Q: What does DFT-PBE give for Sn3Ge3Si2 [P3m1] (biaxially strained by +1% in the (11-20) plane, cell otherwise fixed)?
A: The DOS near EF (about ±0.2 eV) is 0.065 states/eV per atom.

Q: What does rev-vdW-DF2 give for CaCu5-type LaCu5 [P6/mmm]?
A: The DOS near EF (about ±0.2 eV) is 0.665 states/eV per atom.

Task: estimate the PBE+D3(BJ) result for TeSe [P3221] (+1.6% equibiaxial strain in (0001)).
Answer: lowest zone-center optical phonon frequency (negative if imaginary) 41.26 cm⁻¹

Task: estimate the DFT-r2SCAN result for SnPbSr2O6 [Fm-3m].
Answer: lattice parameter a 8.300 Å, crystallographic density Dx 6.937 g/cm3 and nearest-neighbor distance averaged over all atoms 2.220 Å

Task: estimate the DFT-r2SCAN result for HfGe3O8 [P-42m] (remark: without LO-TO splitting).
Answer: ω_max(Γ) 854 cm⁻¹

Q: What does DFT-PBEsol give for MoTiN2 [P63/mmc] (at 12 GPa)?
A: The DOS near EF (about ±0.2 eV) is 0.578 states/eV per atom.

Task: estimate the PBE+D3(BJ) result for WPtS4 [P-6m2] (-1% biaxial strain in the (0001) plane).
Answer: DOS near EF (about ±0.2 eV) 0.551 states/eV per atom, strain energy per atom 2.278 meV per atom and average of the two in-plane principal stresses (tension taken as positive) -1.805 GPa

Task: estimate the DFT-PBEsol result for SrBaSb4O12 [P2/m] (uniaxial [100] strain of +0.75%).
Answer: strain energy per atom 0.365 meV per atom and stress along the uniaxial loading direction (positive for tension) 1.090 GPa